First-principles data

Formula; Space group; System; Theory; Remark; Result; experiment
V3Se4Te2; #156; spins ferromagnetic; r²SCAN+D3(BJ); -; "DOS near E_F (about ±0.4 eV) 0.354 states/eV per atom; spin polarization near the Fermi level -2.03 %; largest atomic spin magnetic moment 1.189 Bohr magnetons"; -
Mg12Zn2In3Ga; P-6; +2% biaxial strain in the (10-10) plane; rMS-RPBEl; -; DOS near E_F (about ±0.4 eV) 0.391 states/eV per atom; -
Fe5PdNi6; Immm; -; WC; -; "DOS near E_F (about ±0.4 eV) 0.772 states/eV per atom; spin polarization near the Fermi level -47.63 %; largest atomic spin magnetic moment 2.750 Bohr magnetons"; -
CuPdAu7; #162; -; MS2; -; DOS near E_F (about ±0.4 eV) 0.358 states/eV per atom; -
Cd6SnS3Se4; Cm; -; LDA; -; DOS near E_F (about ±0.4 eV) 0.095 states/eV per atom; -
Mn6Fe3Co2Ni; #8; Cm order with 67% unlike pairs; HSEsol; -; DOS near E_F (about ±0.4 eV) 0.816 states/eV per atom; -
InGa5AsBi5; #156; -; TASK; -; DOS near E_F (about ±0.4 eV) 0.042 states/eV per atom; -
Mn2B; Fddd; +1.2% shear strain between [001] and [100]; r2SCAN; -; "DOS near E_F (about ±0.4 eV) 0.934 states/eV per atom; strain energy per atom 0.700 meV per atom; stress in shear 2.163 GPa"; -
V5W3Pd4; #44; -; HISS; doubtful: the average over energy may be far from the value at the Fermi level itself, and can even change the other way; DOS near E_F (about ±0.4 eV) 0.473 states/eV per atom; -
V11Mo; #71; +1.5% uniaxial strain along [010], other dimensions held; LDA; -; DOS near E_F (about ±0.4 eV) 1.559 states/eV per atom; -
Co4Au; I4/m; spins ferromagnetic; r2SCAN; -; "DOS near E_F (about ±0.4 eV) 0.844 states/eV per atom; spin polarization near the Fermi level -70.25 %; largest atomic spin magnetic moment 1.986 Bohr magnetons"; -
Ir2Pd2CoNi3Si4; #42; +0.75% shear strain between [010] and [100]; PBEsol; -; "DOS near E_F (about ±0.4 eV) 0.535 states/eV per atom; strain energy per atom 0.246 meV per atom; stress in shear 0.863 GPa"; -
Ti2W10Al3Cu; #42; +1.5% biaxial strain in the (001) plane; PBEsol; -; "DOS near E_F (about ±0.4 eV) 0.793 states/eV per atom; strain energy per atom 10.51 meV per atom; direction-averaged in-plane stress σ_ip (positive for tension) 7.239 GPa"; -
TaNbW2Co8; #156; -1.5% uniaxial strain along [1-100]; HSE06; -; "DOS near E_F (about ±0.4 eV) 0.691 states/eV per atom; strain energy per atom 3.662 meV per atom; uniaxial stress (tension positive) -6.370 GPa"; -
Mn3Pd5; #123; spins alternating (110) planes; BEEF-vdW; -; "DOS near E_F (about ±0.4 eV) 0.384 states/eV per atom; largest atomic spin magnetic moment 3.863 Bohr magnetons"; Mn3Pd5 (orthorhombic, Cmmm): ordered moment = 3.4 μB (powder, for Mn, other of two inequivalent Mn sites, neutron diffraction)
W4Ta3ReSn4; #38; -; r²SCAN+rVV10; -; DOS near E_F (about ±0.4 eV) 0.496 states/eV per atom; -
Nb2TaIrO8; #44; -; MS1; -; DOS near E_F (about ±0.4 eV) 0.290 states/eV per atom; -
TiHfZrTaSe8; #8; -; r²SCAN+D3(BJ); -; DOS near E_F (about ±0.4 eV) 0.342 states/eV per atom; -
Mo4Co2NiPt; #25; -; HSE06; -; DOS near E_F (about ±0.4 eV) 0.532 states/eV per atom; -
Fe2NiZnC; #123; spins 120° spiral; PBEsol; -; "DOS near E_F (about ±0.4 eV) 0.877 states/eV per atom; largest atomic spin magnetic moment 1.537 Bohr magnetons; energy referenced to the calculation started from parallel spins 24.01 meV per Fe atom"; -
VTaS4; #18; -; r2SCAN; -; "DOS near E_F (about ±0.4 eV) 0.656 states/eV per atom; energy relative to the ordered P2/c structure -0.56 meV per atom"; -
ZrFeCoSi; #93; -; PBEsol; -; DOS near E_F (about ±0.4 eV) 0.818 states/eV per atom; -
Sn4Ta4TeSe3; I4mm; -; LDA; -; DOS near E_F (about ±0.4 eV) 0.472 states/eV per atom; -
PtNiGe2; Pm; -; LAK; -; DOS near E_F (about ±0.4 eV) 0.293 states/eV per atom; -
Zr2NbNi4Si4; #44; -; SOGGA; -; DOS near E_F (about ±0.4 eV) 0.519 states/eV per atom; -
Sn4SSe6Te; #156; +3% uniaxial strain along [11-20]; HISS; -; DOS near E_F (about ±0.4 eV) 0.079 states/eV per atom; -
Au8In2SnPbSb4; #65; +4.5% shear strain between [100] and [010]; r2SCAN; -; "DOS near E_F (about ±0.4 eV) 0.411 states/eV per atom; strain energy per atom 0.278 meV per atom; stress in shear 0.091 GPa"; -
Zr2TiPt4Si4; #71; -2.4% uniaxial strain along [010]; PBEsol; -; "DOS near E_F (about ±0.4 eV) 0.388 states/eV per atom; strain energy per atom 7.005 meV per atom; uniaxial stress (tension positive) -5.942 GPa"; -
Nb2Ni2GeSi; #26; -; LAK; -; DOS near E_F (about ±0.4 eV) 0.582 states/eV per atom; -
Zn4Ag4Bi3Sb; #107; -; r2SCAN; doubtful: it relaxed to a cell whose proportions differ from the given one's by over 8%; DOS near E_F (about ±0.4 eV) 0.321 states/eV per atom; -
PtCo2Ni2Si10; #160; -; revTPSS; -; DOS near E_F (about ±0.4 eV) 0.188 states/eV per atom; -
Y2FeCoGe4; #5; +2.25% biaxial strain in the (001) plane, other dimensions held; HSE06; -; DOS near E_F (about ±0.4 eV) 0.467 states/eV per atom; -